DFT results

Compound  Space group  Theory  Result
La2Zn3Ga4Al  P-4m2  r²SCAN  states at the Fermi level per eV per atom of its element (La 5d) 0.40; states at the Fermi level per eV per atom of its element (La 4f) 0.097; states at the Fermi level per eV per atom of its element (Zn 3d) 0.012; states at the Fermi level per eV per atom of its element (Ga 4s) 0.048; states at the Fermi level per eV per atom of its element (Ga 4p) 0.26; states at the Fermi level per eV per atom of its element (Al 3p) 0.12
Sc2ZrAl6  P6/mmm  r²SCAN  shear modulus 78.2 GPa; Young's modulus 185 GPa; Poisson ratio 0.19; density 3.50 g/cm³; hydrostatic bulk modulus 97.3 GPa; universal anisotropy index 0.12
KAu4In6  P-6m2  r²SCAN  interband ε2 (3 eV) 8.4; interband ε2 (5 eV) 3.0
C10H9NO  P21  r2SCAN+rVV10  distance to the next valence band 0.01 eV
YPdSn  P-62m  r²SCAN  colour CIELAB (L*) 74; colour CIELAB (a*) 4; colour CIELAB (b*) 2; colour CIELAB (C*) 4
LiPb2InO6  R3  r2SCAN shifted to the HSE06 gap  refractive index at long wavelengths 2.31; electronic permittivity 5.35; refractive index at 589 nm 2.65; birefringence at long wavelengths 0.069; birefringence at 589 nm 0.063; onset of direct absorption at 1 per μm 1.90 eV
Li3Er2YSe6  C2/m  r²SCAN  nearest neighbours (Li–Se) 2.82 Å; nearest neighbours (Er–Se) 2.83 Å; nearest neighbours (Y–Se) 2.85 Å
CaBi2NiO6  P21/c  r2SCAN+U  electron mass (at 13° from the normal to the ab plane) 0.87 m_e; electron mass (across that direction) 1.2 m_e